DFT results

Calculations on Mo on Ta's site in TaN in P-62m (the lowest of the inequivalent sites) with RPBE on r²SCAN geometries (remark: not checked against measurements; may not be converged with the cell's size) yield a heat of solution of molybdenum (references: bulk Mo and bulk Ta) of 1.61 eV.
Calculations on the H_{i}-Cu_{Ga} complex in ZB GaAs (charge -1, C3v symmetry, local vibrational mode: the 2nd highest of 2, a bend or wag of H across its bonds to As and Cu, 2-fold degenerate) with r2SCAN (remark: less sure, as it changed much with one k-point) yield a fraction of the mode's kinetic energy localized on the defect's H atom of 0.90 and a fraction of the mode's kinetic energy on one As atom 1.54 Å from the defect H atom of 0.04.
With ωB97M-V/C-PCM//B3LYP-D4, we obtain for In-As bond breaking by HF(aq) in InAs modeled as an In(OH)2(H2O)-AsH2 cluster (explicit solvation +1 H₂O, etchant 1 mol·L⁻¹, initial binding of the incoming group at the metal) (remark: this method missed its lab check; the change with temperature is unreliable; the metal has fewer neighbors than in many solids, so may react far more easily than its film; the metal may hold too few waters; ωB97M-V's barriers on metals are below measured ones) a decadic logarithm of the Eyring–Polanyi rate per bond in s⁻¹ at 80 °C with etchant at 1 mol dm⁻³ of -4.2.
Calculations on a N3≡Ga• dangling bond near the SiO2/Al0.25Ga0.75N polar-face interfaces (0.6 Å into the Al0.25Ga0.75N from interface 1, the metal face, (0001), of Al0.25Ga0.75N against SiO2, total charge 0, reaction: Ga• + HF → Ga-F + H) with r²SCAN+rVV10 (remark: one path at one site in one model; not checked against measurements) yield a reaction energy referenced to isolated reactants, with the products fully separated of 0.40 eV.
With r2SCAN, we obtain for a Ga atom (bonded to 4 O at 1.83 to 1.87 Å) in amorphous In-Ga oxide (In:Ga = 1:1) (defect-free, quenched sample 5) (remark: such values missed their lab check; a learned potential made the glass; the sign means little, as η is near 1) a C_Q (e²qQ/h) of ⁷¹Ga of -9.2 MHz and an asymmetry parameter of the nuclear quadrupole interaction of 0.91.
Calculations on a Ge dangling bond back-bonded to three Ge atoms near the GeO2/Ge(001) interface (0.9 Å into the Ge from interface 1, total charge +1, reaction: Ge-H → bare Ge + H in a nearby bond) with r2SCAN (remark: one path at one site in one model; a carrier stays in the bands, so the reacting atoms have another charge; only H's modes are counted; not checked against measurements) yield a zero-point energy contribution to the forward reaction barrier for hydrogen (¹H) of -0.060 eV, a ZPE correction to the forward barrier (D) of -0.042 eV, a ZPE correction to the reverse activation energy (H) of -0.042 eV, a ΔZPE‡_rev (D) of -0.029 eV, a reaction-energy shift from zero-point motion for ¹H of -0.018 eV and a ZPE correction to the reaction energy (D) of -0.013 eV.
With LAK on r²SCAN geometries, we obtain for a Zn atom (bonded to 4 O; 2.89 Å from the defect) at an O vacancy with one H 3.4 Å away (charge -1; as H on metal; the missing O was bonded to 1 In, 1 Ga and 2 Zn; the metals nearest to the vacant site are In at 1.4 Å, In at 2.1 Å, In at 2.1 Å, Zn at 3.0 Å and Ga at 3.4 Å) in amorphous mixed oxide of indium, gallium and zinc in the atomic proportions 4:2:3 (remark: such values missed their lab check; a learned potential made the glass; metals trap two of the electrons, and in HSE06 such forms are almost never as stable as charge +1) a ⁶⁷Zn quadrupole coupling constant (C_Q) of 37.8 MHz.
With HSE06, we obtain for C replacing O, plus added H, near the interface of an amorphous Al2O3 layer on amorphous InGaZnO4 (z = 2.8 Å into amorphous InGaZnO4, with z = 0 at interface 1) (remark: one site in one model; its depth differs with its charge) a total spin magnetic moment (q = +3) of 0.00 μ_B.